Calculated properties

compound; system; method; result
first intermediate in the aqueous cleavage of the Si-F bond of SiF3-F by NH3; "3 further explicit waters, etchant at 1 mol/L, associative path; at this point: adduct"; ωB97M-V/SMD//B3LYP-D4; "Si-F Wiberg bond order (bond to the leaving group) 0.60; intrinsic atomic orbital charge on the central Si 2.06 e; intrinsic atomic orbital charge on the leaving F -0.60 e; Si-O Wiberg bond order (new bond) 0.70"
the first intermediate in the aqueous cleavage of the Si-F bond of Si(OSiH3)(OH)2-F (a cluster model of fluorinated SiO2) by acid hydrolysis with H3O⁺; "3 further explicit waters, etchant at 1 mol/L, associative path; at this point: adduct"; ωB97M-V/SMD//B3LYP-D4; "Si-F Wiberg bond order (bond to the leaving group) 0.53; intrinsic atomic orbital charge on the central Si 1.94 e; intrinsic atomic orbital charge on the leaving F -0.63 e"
intermediate in the aqueous cleavage of the Si-F bond of Si(SiH3)3-F (a cluster model of silicon after a halogen's etch) by H3PO4; "3 further explicit waters, etchant at 1 mol/L, associative path; at this point: adduct"; ωB97M-V/SMD//B3LYP-D4; "Si-F Wiberg bond order (bond to the leaving group) 0.49; intrinsic atomic orbital charge on the central Si 0.51 e; intrinsic atomic orbital charge on the leaving F -0.61 e; Si-O Wiberg bond order (new bond) 0.15"
the second transition state in the aqueous cleavage of the Si-F bond of SiH3-F by acid hydrolysis with H3O⁺; "3 further explicit waters, etchant at 1 mol/L, associative path; at this point: Si-F breaks and H transfer"; ωB97M-V/SMD//B3LYP-D4; "Si-F Wiberg bond order (bond to the leaving group) 0.23; intrinsic atomic orbital charge on the central Si 1.01 e; intrinsic atomic orbital charge on the leaving F -0.54 e"
second transition state in the aqueous cleavage of the Si-F bond of Si(OSiH3)3-F (a cluster model of fluorinated SiO2) by water (helped by H3PO4); "3 further explicit waters, etchant at 1 mol/L, associative path; at this point: H transfer"; ωB97M-V/SMD//B3LYP-D4; "Si-F Wiberg bond order (bond to the leaving group) 0.50; intrinsic atomic orbital charge on the central Si 1.91 e; intrinsic atomic orbital charge on the leaving F -0.63 e"